We ran HSE06+D3 on triclinic CsSb2S4 in P-1 and found that its formation energy is -0.64 eV/atom.